Simulation summary

| Formula | Symmetry | Case | Method | Work of adhesion to Ag(111) by r2SCAN [J/m²] |
|---|---|---|---|---|
| orthorhombic Zn2GaO2N | #36 | partner: Ag(111), face: (0 1 0) | DFT (r2SCAN) | 0.96 |